DFT results

monoclinic N2O4 (P21/c), (100) surface; r2SCAN+rVV10; VBM depth below vacuum: 7.80 eV